compound	symmetry	functional	result
YAuGa₂	Cmcm, no. 63	DFT (r2SCAN)	interband ε2 at 3 eV 17; interband ε2 at 5 eV 7.8
K3Mn2I2Cl5	I4/mmm	r2SCAN+U+rVV10	mh (∥ ab) 4.3 m_e; c-axis hole effective mass 2.3 m_e